Computed values

Within r2SCAN+rVV10, substitutional Mg on the Ca site (Mg_Ca) in CaRuO₄ (I4₁/amd) (site fraction 1/6) is found to have a substitution energy of 2.32 eV.

CsBF4 (Pnma) was studied in r2SCAN+D3(BJ)-ATM+SOC (remark: doubtful: it includes the strain energy of another functional's geometry), where its energy of formation equals -3.27 eV/atom. In experiments on it, the formation enthalpy is -1887.8 kJ/mol (298 K).

Substitutional Co on the Pd site (Co_Pd) in MgTiPdIn (P4mm) (25% Co substitution) was studied in optB88-vdW, where its density of states within about 0.4 eV of the Fermi level equals 0.716 states/eV per atom.

SrPbBaBN₃ (I4/mmm) was studied in PET-MAD-S 1.6 (machine-learned potential), where its highest zone-centre vibration of the computed cell equals 1637 cm⁻¹.

The (001) surface of LiAlSi2O6 (C2/c) (9.8 Å film) was studied in HSE06 hybrid DFT, where its electron affinity equals 2.37 eV.

the (010) CsHO surface (Pnma) (8.6 Å thick film) was studied in HSE06 hybrid DFT, where its electron affinity equals 0.73 eV.

Within r2SCAN meta-GGA, substitutional Ta on the vanadium site (Ta_V) in palmierite-type strontium orthovanadate (site fraction 1/4) is found to have a substitution energy of -0.31 eV.

Substitutional In on the Lu site (In_Lu) in M'-type lutetium orthotantalate (site fraction 1/4) was studied in DD-r2SCANH, where its calculated widest gap near the Fermi level equals 6.277 eV and its calculated gap between filled and empty levels equals 6.277 eV.

Within r2SCAN+D3(BJ)-ATM, the (010) Hg₃S₂Se surface (Cc) (12.7 Å thick film) is found to have a surface energy of 0.29 J/m2.

Within HSE06 hybrid DFT, substitutional Br on the I site (Br_I) in a sheet of AcFI₂ (site fraction 1/18) is found to have a calculated widest gap near the Fermi level of 4.479 eV and a calculated gap between filled and empty levels of 4.479 eV.

In3Ga4AlAs8 (Amm2) was studied in r2SCAN meta-GGA, where its lattice constant a equals 8.242 Å, its lattice constant b equals 8.235 Å and its lattice constant c equals 11.70 Å.

Within rVV10, a freestanding sheet of MgPt₃O₈ (R3̄m) (number of layers: 1) is found to have an energy of formation of -0.84 eV/atom.

Within PET-OMAD-S (machine-learned potential), W substituting for Zr in AlB2-type ZrB2 (P6/mmm) (1 in 8) is found to have a substitution energy of 2.38 eV.

Within HSE06 hybrid DFT, B2 NiMn (Pm-3m) is found to have a density of states within about 0.4 eV of the Fermi level of 0.130 states/eV per atom, a spin polarisation near the Fermi level of 98.39 % and a largest spin moment on one atom of 4.072 μB.

A neutral Al-on-Ga antisite (Al_Ga) in ordered Sc₀.₄Ga₀.₂Al₀.₄N (R3̄m) (40-atom host supercell, chemical potentials taken from the elemental phases) was studied in DFT (PBEsol), where its defect formation energy equals -2.31 eV.

Within HSE06 hybrid DFT, substitutional S on the C site (S_C) (site 5 of 8) in ordered Ta₀.₅Nb₀.₅C (R3m) (4.17% S substitution) is found to have a density of states within about 0.4 eV of the Fermi level of 0.277 states/eV per atom.